Simulation summary

When the etch step (*Ge)(*GeH)(*Si)SiH + H2O(g) → (*Ge)(*GeH)SiH(OH) + *SiH (H2O breaking the Si-Si back bond) on (100) surface of Si0.5Ge0.5 in the 2×1 reconstruction with one H at each end of every dimer (central Si, starting bonds to H/Si/Ge/Ge = 1.49/2.36/2.40/2.45 Å, dissociation of the 2.36 Å bond, 1.22 nm² per cell) is calculated with transition-state theory on HSE06-D3(BJ)//r²SCAN+rVV10 with a ωB97M-V cluster correction (remark: r2SCAN+rVV10 missed its lab check on barriers; one random arrangement of the alloy), the common logarithm of the rate in s⁻¹ per empty site for crossing the barrier from the gas at 1 Torr and 25 °C is -21.1, the common logarithm of the rate in s⁻¹ per empty site for crossing the barrier from the gas at 1 Torr and 250 °C is -11.1, the common logarithm of the rate in s⁻¹ per empty site for crossing the barrier from the gas at 1 Torr and 600 °C is -5.6, the common logarithm of the rate coefficient in s⁻¹ for crossing the barrier from the adsorbed state at 25 °C is -15.6 and the common logarithm of the rate coefficient in s⁻¹ for crossing the barrier from the adsorbed state at 250 °C is -4.2.

We ran transition-state theory on RPBE//r²SCAN+rVV10 on the reaction SiHCl3(g) → SiCl3* + H* (dissociative adsorption) at the two atoms of the upper terrace's last dimer (bare Si and bare Si) on clean silicon (001) 2×1 surface with SB steps of the rebonded type (A = 4.73 nm² per surface cell) (remark: r2SCAN+rVV10 missed its lab check on barriers; the steps were kept buckled, though a level form with spins is lower in some methods) and found that its lg(r/s⁻¹) per free surface site, gas → TS, 1 Torr, 400 °C is -3.3, its lg(r/s⁻¹) per free surface site, gas → TS, 1 Torr, 600 °C is -2.2, its lg(r/s⁻¹) per free surface site, gas → TS, 1 Torr, 800 °C is -1.5 and its lg(r/s⁻¹) per free surface site, gas → TS, 1 Torr, 1000 °C is -0.9.

We ran transition-state theory on ωB97M-V//r²SCAN+rVV10 with a CCSD(T) cluster correction on the etch step (*O)Si(OH)3 + H2O(g) → *OH + Si(OH)4(g) (H2O breaking the last Si-O back bond; once the site has reacted with 1 H2O) on a-SiO2 with 4.1 OH/nm² (starting geometry around one Si atom: Si-O bonds of 1.61, 1.62, 1.63 and 1.64 Å, in a cell of 1.45 nm²) (remark: r2SCAN+rVV10 missed its lab check on barriers; a higher saddle may lie on the way; one patch of a glass that a learned potential made; one site of one small amorphous model; the surface is metastable, as it has a lower form) and found that its log10 of the pseudo-first-order rate constant in s⁻¹ per free site, from the gas at 1 Torr and 25 °C is -15.7, its log10 of the pseudo-first-order rate constant in s⁻¹ per free site, from the gas at 1 Torr and 250 °C is -8.2, its log10 of the pseudo-first-order rate constant in s⁻¹ per free site, from the gas at 1 Torr and 600 °C is -4.0, its log10 of the unimolecular rate constant in s⁻¹ at 25 °C, adsorbed state to transition state is -15.3, its log10 of the unimolecular rate constant in s⁻¹ at 250 °C, adsorbed state to transition state is -3.3 and its log10 of the unimolecular rate constant in s⁻¹ at 600 °C, adsorbed state to transition state is 3.0.

When the reaction Si2H6(g) → SiH3* + SiH3* (dissociative adsorption; the two halves go to facing atoms of two dimer rows) at whichever two nearby dimer atoms give the lowest path (bare Ge and bare Ge) on clean Ge(001)-2x1 with its in-plane lattice constant changed by +1.5% (A = 2.64 nm² per surface cell) is calculated with transition-state theory on HSE06-D3(BJ)//r²SCAN+rVV10 (remark: r2SCAN+rVV10 missed its lab check on barriers; a lower path may exist), the lg(r/s⁻¹) per free surface site, gas → TS, 1 Torr, 300 °C is -1.8, the lg(r/s⁻¹) per free surface site, gas → TS, 1 Torr, 400 °C is -1.4, the lg(r/s⁻¹) per free surface site, gas → TS, 1 Torr, 500 °C is -1.0, the log10 of the rate coefficient in s⁻¹ for crossing the barrier out of the adsorbed state at 300 °C is 3.0, the log10 of the rate coefficient in s⁻¹ for crossing the barrier out of the adsorbed state at 400 °C is 4.3 and the log10 of the rate coefficient in s⁻¹ for crossing the barrier out of the adsorbed state at 500 °C is 5.3.